DFT results

At the PBE0-D3(BJ)//ωB97X-D3(BJ) level, gaseous NiCl2(OMe2) (name: dichloro(dimethyl ether)nickel) (remark: not checked against measurements) shows a vertical ionization energy of 9.88 eV, a vertical electron affinity of 1.86 eV, an adiabatic electron affinity (the anion is in loosely held pieces) of 2.22 eV and an anion vertical detachment energy (the anion is in loosely held pieces) of 3.13 eV.
According to B2GP-PLYP-D3(BJ)//ωB97X-D3(BJ), gaseous SbCl2Br (name: bromodichloroantimony) (remark: not checked against measurements) has a vertical ionization energy of 10.29 eV, an adiabatic ionization energy of 10.05 eV, a vertical electron affinity of 0.48 eV, an adiabatic electron affinity of 1.91 eV and an anion vertical detachment energy of 3.58 eV.
According to B2GP-PLYP-D3(BJ)//ωB97X-D3(BJ), gaseous ScMe3 (name: trimethylscandium) (remark: not checked against measurements) has a vertical ionization energy of 8.80 eV, an adiabatic ionization energy of 8.09 eV, a vertical electron affinity of 0.44 eV, an adiabatic electron affinity of 0.65 eV and an anion vertical detachment energy of 0.76 eV.
According to PBE0-D3(BJ)//ωB97X-D3(BJ), gaseous Se(SH)2 (name: bis(sulfanyl)selenium) (remark: not checked against measurements) has a vertical ionization energy of 9.32 eV, an adiabatic ionization energy of 8.49 eV, an adiabatic electron affinity of 1.23 eV and an anion vertical detachment energy of 2.49 eV.
At the PBE0-D3(BJ)//ωB97X-D3(BJ) level, gaseous Te(NH2) (name: amidotellurium) (remark: not checked against measurements) shows a vertical ionization energy of 8.17 eV, a vertical electron affinity of 1.14 eV, an adiabatic electron affinity of 1.51 eV and an anion vertical detachment energy of 1.62 eV.
At the PBE0-D3(BJ)//ωB97X-D3(BJ) level, gaseous NbH2 (name: niobium dihydride) (remark: not checked against measurements; not a one-electron transition, so may not be a spectrum's first strong band) shows a vertical ionization energy of 7.64 eV.
According to PBE0-D3(BJ)//ωB97X-D3(BJ), gaseous BCl2(SMe) (name: dichloro(methanethiolato)borane) (remark: not checked against measurements) has a vertical ionization energy of 9.77 eV, an adiabatic ionization energy of 9.43 eV, an adiabatic electron affinity of 0.24 eV and an anion vertical detachment energy of 1.70 eV.
At the r²SCAN-D4//ωB97X-D3(BJ) level, gaseous Au(OH) (name: hydroxogold) (remark: not checked against measurements) shows a vertical ionization energy of 9.87 eV, an adiabatic ionization energy of 9.92 eV, a vertical electron affinity of 1.66 eV, an adiabatic electron affinity of 1.76 eV and an anion vertical detachment energy of 1.99 eV.
According to B2GP-PLYP-D3(BJ)//ωB97X-D3(BJ), gaseous Rh(O2CH)2 (name: bis(formato)rhodium) (remark: not checked against measurements) has a vertical ionization energy of 9.38 eV, a vertical electron affinity of 1.97 eV, an adiabatic electron affinity of 2.04 eV and an anion vertical detachment energy of 2.28 eV.
At the B2GP-PLYP-D3(BJ)//ωB97X-D3(BJ) level, gaseous PbCl (name: lead monochloride) (remark: not checked against measurements) shows a vertical ionization energy of 7.46 eV, an adiabatic ionization energy of 7.39 eV, a vertical electron affinity of 1.03 eV, an adiabatic electron affinity of 1.19 eV and an anion vertical detachment energy of 1.26 eV.
At the r²SCAN-D4//ωB97X-D3(BJ) level, gaseous Se(SiH3)2 (name: bis(silyl)selenium) (remark: not checked against measurements) shows a vertical ionization energy of 9.06 eV and an adiabatic ionization energy of 8.75 eV.
At the CCSD(T)//ωB97X-D3(BJ) level, gaseous InEt (name: ethylindium) (remark: not checked against measurements) shows a vertical ionization energy of 7.28 eV, an adiabatic ionization energy of 7.00 eV and a vertical electron affinity of 0.15 eV.
At the PBE0-D3(BJ)//ωB97X-D3(BJ) level, gaseous Re(NH2) (name: amidorhenium) (remark: not checked against measurements) shows a vertical ionization energy of 7.02 eV, an adiabatic ionization energy of 6.97 eV and a vertical electron affinity of 0.56 eV.
According to r²SCAN-D4//ωB97X-D3(BJ), gaseous AlFCl2 (name: dichlorofluoroaluminium) (remark: this method's mean absolute error is over its lab check's limit) has a vertical ionization energy of 11.66 eV.
According to ωB97M-V//ωB97X-D3(BJ), gaseous WHF (name: fluorohydridotungsten) (remark: not checked against measurements) has a vertical ionization energy of 8.48 eV, an adiabatic ionization energy of 8.26 eV and a vertical electron affinity of 1.13 eV.
According to ωB97M-V//ωB97X-D3(BJ), gaseous WCp2H2 (name: bis(cyclopentadienyl)dihydridotungsten) (remark: not checked against measurements) has a vertical ionization energy of 6.17 eV and an adiabatic ionization energy of 6.03 eV.
At the B2GP-PLYP-D3(BJ)//ωB97X-D3(BJ) level, gaseous GaCpMe2 (name: (cyclopentadienyl)dimethylgallium) (remark: not checked against measurements) shows a vertical ionization energy of 8.32 eV, an adiabatic ionization energy of 7.75 eV, an adiabatic electron affinity (the anion is rearranged) of 0.11 eV and an anion vertical detachment energy (the anion is rearranged) of 1.14 eV.
At the PBE0-D3(BJ)//ωB97X-D3(BJ) level, gaseous B(CH2Ph)Cl2 (name: (benzyl)dichloroborane) shows a vertical ionization energy of 8.81 eV and an adiabatic ionization energy of 8.55 eV.
According to B2GP-PLYP-D3(BJ)//ωB97X-D3(BJ), gaseous Htriaz (name: 1,3-diisopropyltriazene) has a vertical ionization energy of 8.72 eV.
At the r²SCAN-D4//ωB97X-D3(BJ) level, gaseous Al(vinyl)Cl2 (name: dichloro(vinyl)aluminium) (remark: not checked against measurements) shows a vertical ionization energy of 10.39 eV, an adiabatic ionization energy of 9.57 eV, an adiabatic electron affinity of 1.02 eV and an anion vertical detachment energy of 2.07 eV.
According to CCSD(T)//ωB97X-D3(BJ), gaseous Sn(OEt) (name: ethoxotin) (remark: not checked against measurements) has a vertical ionization energy of 6.67 eV, an adiabatic ionization energy of 6.35 eV, a vertical electron affinity of 0.82 eV, an adiabatic electron affinity of 0.98 eV and an anion vertical detachment energy of 1.07 eV.
At the B2GP-PLYP-D3(BJ)//ωB97X-D3(BJ) level, gaseous BCl2(NEt2) (name: dichloro(diethylamino)borane) shows a vertical ionization energy of 9.32 eV.
At the PBE0-D3(BJ)//ωB97X-D3(BJ) level, gaseous AlCl2(Me-amd) (name: dichloro(N,N'-dimethylacetamidinato)aluminium) (remark: not checked against measurements) shows a vertical ionization energy of 8.52 eV and an adiabatic ionization energy of 8.17 eV.
At the ωB97M-V//ωB97X-D3(BJ) level, gaseous C2F (name: fluoroethynyl radical) (remark: not checked against measurements) shows a vertical ionization energy of 11.39 eV, a vertical electron affinity of 2.96 eV and an anion vertical detachment energy of 3.37 eV.